First-principles data

| crystal | space group | case | theory | remark | result | observed |
|---|---|---|---|---|---|---|
| MoW2HfN4 | P-6m2, hexagonal | - | DFT (PBEsol) | - | mean atomic volume 10.3 Å3/atom | - |
| LiVI2F | C2/m, monoclinic | same cell size and shape as VCuI2F | DFT (LDA) | - | net magnetic moment μ 0.00 μB/atom | - |
| GaInZn3O6 | R3m, rhombohedral | +1.2% (0001) biaxial strain | MACE-MPA-0+D3(BJ) (machine-learned potential) | - | E(ε) − E(0) 2.528 meV/atom; mean in-plane stress σ∥ (positive = tensile) 2.734 GPa | - |
| HfRuSrBaO6 | F-43m, cubic | - | DFT (PBE) | - | mean atomic volume 13.6 Å3/atom | - |
| CdMgSSe | P3m1, trigonal | +1.2% [11-20] uniaxial strain | PET-OMAD-S (machine-learned potential) | - | E(ε) − E(0) 0.470 meV/atom; uniaxial stress σ (positive in tension) 0.496 GPa | - |
| ZnCd3Se4 | Pmc2_1, orthorhombic | - | DFT (PBEsol) | - | relative energy vs. P21 ordering -1.105 meV/atom | - |
| W2SeTe3 | P3m1, trigonal | - | GW (G0W0 from LDA) | - | computed min. direct gap 1.289 eV | - |
| HgNiF3 | Pm-3m, cubic | - | MACE-MPA-0 (machine-learned potential) | - | bulk modulus K 106 GPa | - |
| KLaNb2O6 | P4/mmm | - | DFT (r2SCAN) | - | mean atomic volume 13.1 Å3/atom | - |
| BeBr2 | Ibam | -3.6% uniaxial strain along [001] | HSE06@PBE | - | computed min. direct gap 6.662 eV | - |
| rutile-type nickel(II) fluoride | - | +2.4% (001) biaxial strain | LAK | - | net magnetic moment μ 0.00 μB/atom | - |
| W4Ag | I4/mmm | - | DFT (PBEsol) | - | formation energy per atom 0.45 eV per atom | - |
| Mo3NbN4 | P-6m2, hexagonal | +0.5% (0001) biaxial strain | DFT (PBE) | - | E(ε) − E(0) 0.916 meV/atom; mean in-plane stress σ∥ (positive = tensile) 3.156 GPa | - |
| BiTlCs2Br6 | I4/mmm, tetragonal | - | PET-OMAD-S (machine-learned potential) | - | mean atomic volume 40.9 Å3/atom | - |
| ZrGeTe | P4/nmm, tetragonal | +2.4% [001] uniaxial strain | r2SCAN+rVV10 | - | lowest zone-center optical phonon frequency (negative if imaginary) 88.19 cm^-1 | - |
| WSnO5 | Pm, monoclinic | - | DFT (PBEsol) | - | lowest zone-center optical phonon frequency (negative if imaginary) -104.5 cm^-1 | - |
| ReSnS3Se | P3m1, trigonal | +2.4% [0001] uniaxial strain | SCAN | - | average DOS within approximately ±0.2 eV of the Fermi level 0.425 states/eV per atom | - |
| Sb2SeTe2 | - | nanosheet | DFT (PBEsol) | without LO-TO splitting | highest optical phonon frequency at Γ 186 cm^-1 | - |
| MgZn2Se3 | P3m1 | - | r2SCAN+D3(BJ) | - | hole effective mass (harmonic mean over directions) 0.359 mₑ | - |
| cubic Rb3Bi | Fm-3m | - | DFT (PBEsol) | - | bulk modulus K 11 GPa | - |
| Nb2O5 | Pbam | +0.5% uniaxial strain along [010] | WC | doubtful | me* 0.97 mₑ | unstrained Nb2O5 (phase not stated): electron mass = 3 m_e (density-of-states) |
| Ga2YScN4 | R3m, rhombohedral | - | DFT (PBE) | - | mean atomic volume 11.4 Å3/atom | - |
| CoCu2Ag | P-6m2, hexagonal | - | PET-OMat-S (machine-learned potential) | without LO-TO splitting | highest optical phonon frequency at Γ 251 cm^-1 | - |
| NbTaLu2O8 | P2, monoclinic | -1.5% [100] uniaxial strain | MACE-MPA-0+D3(BJ) (machine-learned potential) | - | E(ε) − E(0) 2.323 meV/atom; uniaxial stress σ (positive in tension) -4.159 GPa | - |